First-principles data

Sc₂GaN₃ (space group Cmcm) by DFT-r2SCAN -> crystal density 5.162 g cm⁻³, mean NN distance 2.131 Å, lattice parameter a 4.476 Å, b-axis lattice constant 13.04 Å, cell length c 4.448 Å, mean distance d_avg of the 6 nearest atoms from the Ga site 2.192 Å